First-principles data

At the ωB97M-V//ωB97X-D3(BJ) level, the product complex of the gas-phase abstraction Rh(EtCp)(CO)2 + F → Rh(cyclo[C(CHCH3)CHCHCHCH])(CO)2 + HF (doublet) (remark: not checked against measurements) shows a H − H(separated reactants) at 298 K of -217.9 kJ/mol.
At the rev-vdW-DF2 level, CH3CH2CH2C on the Al/Ru-terminated (110) surface of RuAl shows a shortest adsorbate-to-substrate C–Ru bond distance of 1.93 Å, a shortest adsorbate-to-substrate C–Al bond distance of 2.48 Å and a longest C-C bond length in the adsorbate of 1.54 Å.
According to HSE06-D3(BJ)//r²SCAN+rVV10, the etch step (*Si)(*SiH)SiH2 → the surface without it + SiH2(g) (SiH2 leaving; once the site has reacted with 1 H2) on Si(110), with one H on each top Si atom (1.25 nm² cell) (remark: r2SCAN+rVV10 missed its lab check on desorption) has a net energy change of the reaction ending in isolated products of 3.55 eV.
According to r²SCAN, an O atom (of a hydroxyl; neighbours Ga at 1.97 Å (which has 5 O), Ga at 2.08 Å (5 O), Ga at 2.11 Å (5 O); H at 0.990 Å; 0.99 Å from the defect) at interstitial H (charge -1; as a hydroxyl; nearest metals Ga at 2.3 Å, Ga at 2.5 Å, Ga at 2.5 Å, Ga at 2.6 Å and Ga at 2.7 Å) in In-Ga-Zn oxide (amorphous, 1:4:1 metal atomic ratio) (remark: not checked against measurements; a learned potential made the glass; it may ionize in a larger cell; metals trap two of the electrons, and in HSE06 such forms are almost never as stable as charge +1; without the cell's charged background, about 0.2 eV higher per unit of positive charge; with the core hole its sign may differ) has an initial-state O 1s binding energy relative to the average for oxygen in the defect-free film of 0.73 eV and an initial-state O 1s core-level binding energy shift relative to the same atom in the defect-free structure of 1.12 eV.
At the r²SCAN+rVV10 level, the reaction Si-O + HCl → Si-Cl + H-O of one molecule with one Si-O bond in non-crystalline SiOCN with 11 atom % H (represented by Si40O40N18C10H14) (site selected as typical, Si–O distance 1.6 Å, first shell of 4 O for the attacked Si and 2 Si for the leaving O, Si–O–Si = 142°) (remark: not checked against measurements; the glass is a bond-switching model) shows a relative energy ΔE of the reactant complex (free gas + empty glass = 0) of -0.21 eV.
According to PBEsol on HSE06 geometries, a S-for-P substitution neighboring a Ga-site vacancy in gallium monophosphide (charge -1, spin 1/2, about Cs symmetry, nucleus: P with 4 Ga at 2.36 to 2.41 Å, 3.98 Å from the atom with the most spin, mean of 2 alike) (remark: the isotropic part lacks core polarization; in a test radical the isotropic part was over 25% off the all-electron value) has an A_iso(³¹P) of 30.8 MHz and an axial hyperfine parameter b of phosphorus-31 (with A∥ = a + 2b) of 15.3 MHz.
According to r²SCAN+rVV10, the ligand transfer F* + Ga(NMe2)3 → NMe2* + GaF(NMe2)2, which hands NMe2 to a top Si atom (originally bonded to 3 N and 1 F) on β-phase Si3N4(0001) with surface densities of 6.0 nm⁻² for fluorine and 6.0 nm⁻² for NH (1.50 nm² surface cell) (remark: not checked against measurements) has an E_ads before reaction (negative = bound) of -0.69 eV, a net reaction energy including product desorption, relative to the separated reactants of 0.25 eV, a reaction energy from the separated reactants to the adsorbed products, before desorption of -0.35 eV and an E_des(product) of 0.60 eV.
According to HSE, a F-for-O substitution in monoclinic zirconium(IV) oxide (space group P2_1/c, monoclinic) (O site type: 3 × Zr at mean 2.09 Å, spin polarization 0 μB at q = +1 and 1 μB at q = 0) has a mass-weighted lattice relaxation ΔQ between the +1 and 0 charge states of 1.58 amu^½ Å and a ΔR_max between charge states +1 and 0 of 0.18 Å.
According to CCSD(T)//ωB97X-D3(BJ), the gas-phase protonolysis SiH(CH3)2(N(CH3)2) + H2 → SiH2(CH3)(N(CH3)2) + CH4 (remark: the same calculation in ωB97M-V missed its lab check on activation energies) has an activation enthalpy ΔH‡ at 298 K for the singlet pathway from isolated reactants of 276.3 kJ/mol.
According to LAK on r²SCAN geometries, an H atom (neighbours Ga at 1.58 Å (which has 3 O), Ga at 1.76 Å (4 O); nearest O at 2.29 and 2.45 Å) at an O vacancy with one H 4.0 Å away (charge +1; as H on metal; the missing O was bonded to 3 Ga; the metals nearest to the vacant site are Ga at 1.7 Å, Ga at 2.1 Å, Ga at 2.4 Å, Ga at 3.0 Å and Ga at 3.4 Å) in a-GaZnO (Ga:Zn = 5:1) (remark: such values missed their lab check, which had only other elements; a learned potential made the glass; includes a lasting rearrangement of the glass) has a ²H NMR quadrupolar coupling parameter C_Q of 0.109 MHz and a ηQ of 0.14.
At the LDA level, NaCl-type AlN with 25% Mg and 25% Hf substitution on the cation sublattice (zero pressure, one Al24Mg12Hf12N48 SQS) (remark: the same calculation in r2SCAN+rVV10 missed its lab check) shows a ΔE relative to wurtzite of -174.6 meV per formula unit.
At the r²SCAN+rVV10 level, lone cadmium atom on a free-standing one-layer 1H-MoTe2 membrane with one vacant Te column (two Te atoms missing) (where the atom settles on the sheet) (remark: this method missed its lab check) shows an atom–sheet distance, measured from the sheet's mid-plane of 2.54 Å.